Computed values

crystal & space group & case & method & mean atomic volume [Å³ per atom] \\
\hline
V2Ir3Zn & P4/mmm & - & PBEsol & 13.5 \\
Rb3ScF6 & Fm-3m & - & PBEsol & 19.6 \\
TiCoPtZn & I$\bar{4}$m2 & - & PBEsol & 13.4 \\
Rh$_7$Ag & Fm$\bar{3}$m & - & r²SCAN & 14.1 \\
ordered Zr$_{2.5}$Ti$_{1.5}$CoAg$_3$ & I4mm & 5 GPa & PBEsol & 16.5 \\
ordered Ga$_{0.25}$Al$_{0.75}$As$_{0.5}$P$_{0.5}$ & Pm & -3% [010] uniaxial strain & r²SCAN & 21.2 \\
CaSnBi$_2$O$_8$ & Imm2 & - & PBEsol & 13.8 \\
Ni$_5$Cu$_2$Au$_2$ & Immm & +2% equibiaxial strain in (001) & EAM (force field) & 12.7 \\